Q: What does r2SCAN give for the point defect Cu_i in In34WN36 in P3, No. 143?
A: The relaxation volume of one Cu interstitial is 3.9 Å^3 and the net spin moment change of the simulation cell after inserting one copper atom is 0.00 μ_B.